Simulation summary

LDA run on α-GeSe, +1.5% uniaxial strain parallel to [010] finished: effective mass of electrons = 0.24 m₀
SCAN+rVV10 run on In7GaSe4S4 [P3m1], P = 1 GPa finished: effective mass of electrons = 0.17 m₀
mBJ run on CdMnSe2 [Cm], +1.6% biaxial strain parallel to (001) finished: effective mass of electrons = 0.26 m₀
PBEsol run on Rb3CrH6 [Fm-3m] finished: effective mass of electrons = 0.67 m₀
PBEsol run on AuAlTiSe4 [I-4], cell parameters taken from AgAlTiSe4 finished: effective mass of electrons = 0.58 m₀
rev-vdW-DF2 run on SnPt3S8 [C2/m], +2.4% (100) biaxial strain, out-of-plane dimension fixed finished: effective mass of electrons = 0.39 m₀
r2SCAN+rVV10 run on CH3N3O2S [P-1], +3% uniaxial strain along [001] finished: effective mass of electrons = 5.56 m₀
r²SCAN run on InAl4As4Sb [R3m], +1% (0001) biaxial strain, out-of-plane dimension fixed finished: effective mass of electrons = 0.10 m₀